With BEEF-vdW, we obtain for a neutral native sodium interstitial (Na(i)) in sodium nitride (NaN3) in R-3m, rhombohedral (32-atom cell) (remark: doubtful: the moment doesn't fit the electron count, so bands are partly filled on this k-mesh) a total spin magnetic moment of the cell of 0.875 μB and a largest atomic spin magnetic moment of 0.081 μB.
With r2SCAN, we obtain for a cadmium dopant on a silver site (Cd(Ag)) in cesium potassium silver antimonide (Cs3K2AgSb2) in R-3m, rhombohedral (1 in 4) (remark: doubtful: the moment doesn't fit the electron count, so bands are partly filled on this k-mesh) a total spin magnetic moment of the cell of 0.750 μB and a largest atomic spin magnetic moment of 0.073 μB.